Simulation summary

Within r²SCAN+D3(BJ), a chlorine atom occupying a fluorine lattice site (Cl_F) in Cu1 F4 Sr1 in I4/mcm, No. 140 (1 of 16 replaced) is found to have a substitution energy E_sub of 2.3 eV. Within HISS, a lead atom occupying a gallium lattice site (Pb_Ga) in Fe1 Ga2 Zr6 in P-62m, No. 189 (1 of 6 replaced) is found to have a DOS near EF (about ±0.4 eV) of 0.760 states/eV per atom. Within N12, a neutral nitrogen self-interstitial (N_i) in Al1 B3 N4 in P-43m, No. 215 (periodic cell with 32 atoms) is found to have a total magnetization of the cell of 1 μ_B and a max. atomic spin moment ms of 0.306 μ_B. A tungsten atom occupying a niobium lattice site (W_Nb) (site 1 of 5) in Nb14 Sn1 Zn1 in P4/mmm, No. 123 (1 of 28 replaced) was studied in r2SCAN meta-GGA, where its DOS near EF (about ±0.4 eV) equals 0.988 states/eV per atom. Within HSE06 hybrid DFT, Ca1 Ni1 P2 Pd1 (100) in I-4m2, No. 119 (film thickness 6.0 Å) (remark: doubtful: it includes the strain energy of another functional's geometry) is found to have a specific surface energy of 1.1 J/m^2. Within HISS, a (100)-oriented slab of Co1 Pt2 Rh6 (ca. 11 Å thick, in the ordered crystal's own setting, outermost Rh sites occupied by Ir) is found to have a max. atomic spin moment ms of 2.502 μ_B. Mg substituting for Al (site 2 of 2) in SrAl2Te4 in P4/nbm (1 in 8) was studied in MS-B86bl, where its calculated widest band gap in the vicinity of the Fermi level equals 2.037 eV and its calculated energy separation between the highest filled and lowest empty states equals 0.000 eV. Within HSE06 hybrid DFT, a silicon atom occupying an arsenic lattice site (Si_As) (site 4 of 7) in Al3 As7 Ga4 in Imm2, No. 44 (1 of 14 replaced) is found to have a substitution energy E_sub of 1.9 eV.